When cubic HfTi3C4 (space group Pm-3m, cubic) is calculated with r2SCAN, the width of the spectral range with hyperbolic behavior is 0.00 eV, the CIELAB chroma C*ab is 1, the L* is 73.8, the a* is 0.00, the yellowness (b*) is 1 and the minimum principal-axis plasma energy ħω_p,min is 3.43 eV.

When Pt3Cu (space group Cmmm) is calculated with r2SCAN, the current spin polarization P (majority minus minority) is 0.00 %, the lowest Drude plasma frequency in any crystal direction is 6.82 eV, the maximum directional plasma frequency ωp,max is 8.10 eV, the resistivity scaling figure of merit ρ0 × λ is 6.1 10⁻¹⁶ Ω m², the ρ0λ along the optimal transport axis is 5.2 10⁻¹⁶ Ω m² and the resistivity scaling figure of merit ρ0 × λ (worst axis) is 7.4 10⁻¹⁶ Ω m².

We ran r2SCAN on rhombohedral Sr4RuO6 (space group R-3c, rhombohedral) and found that its maximum local moment m_max is 1.17 μ_B, its μ0M is 0.00 T and its lowest energy among non-FM spin configurations, referenced to FM is -7 meV per magnetic atom.

We ran r2SCAN on hexagonal CaNi3Al2 (space group P6/mmm, hexagonal) and found that its magnetic moment per atom is 0.00 Bohr magnetons per atom.

When CaY2Se2S2 (space group Pnma) is calculated with r2SCAN, the ε_elec from r2SCAN is 6.04.

We ran r2SCAN+rVV10 on a (11-1)-oriented surface of monoclinic PbY2Si2Se8 (space group Cc, monoclinic) and found that its γ_surf is 0.41 J m-2.

When a (100)-oriented surface of orthorhombic CoAl6 (space group Cmcm, orthorhombic) (non-spin-polarized) is calculated with r2SCAN, the γ_surf is 1.08 J m-2.

When GeSi7 (space group P-43m) is calculated with r2SCAN, the calculated band gap volume deformation potential is 1.95 eV, the band gap pressure coefficient is -20.7 meV per GPa and the calculated derivative of the smallest direct bandgap with respect to ln V is 1.95 eV.

We ran Meep, on r2SCAN on orthorhombic CsHgTl (space group Pnma, orthorhombic) and found that its dense-line contrast of the mask is 96.4 % and its reticle-induced offset in best focus between two pitches is 17.4 nm.

We ran r2SCAN on a (110)-oriented surface of monoclinic magnesium metaphosphate (MgP2O6) (space group C2/c, monoclinic) and found that its γ_surf is 0.62 J m-2.

When cubic Mg3NiO4 (space group Pm-3m, cubic) (temperature: 300, mass of: Ni, mass: 24.3) is calculated with Boltzmann equation in r2SCAN+U, with Ni's mass set to 24.3, the mean relative phonon linewidth at 300 K (BTE, r2SCAN+U, one element's mass changed) is 0.64 %, the fraction of κL due to wave-like tunneling at 300 K from the r2SCAN+U Boltzmann transport equation with one element's atomic mass altered is 1.75 %, the four-phonon scattering fraction for heat-carrying phonons at 300 K (BTE, r2SCAN+U, one element's mass changed) is 8.7 % and the phonon MFP at 50% κL accumulation at 300 K from the r2SCAN+U BTE with the atomic mass of one element modified is 70.6 nm.

When Lu3HfAs4 (space group Cmmm) is calculated with the Boltzmann equation for a metal (on r2SCAN's electron-phonon coupling, with PBEsol's spin-orbit correction), the electron λ_mfp (300 K, r2SCAN, any SOC correction applied) is 13.3 nm, the intrinsic (phonon-limited) resistivity ρe-ph at T = 300 K (r²SCAN plus SOC correction, if any) is 18.64 uOhm cm, the r2SCAN resistivity of a square wire of width 8 nm at 300 K, including any spin-orbit correction is 31.3 uOhm cm, the Drude scattering time τ at 300 K is 15.3 fs, the r2SCAN electrical resistivity anisotropy ratio (max/min, including any SOC correction) is 1.14 and the ρph(300 K) along the best-conducting direction (r2SCAN, SOC-corrected where applicable) is 17.23 uOhm cm.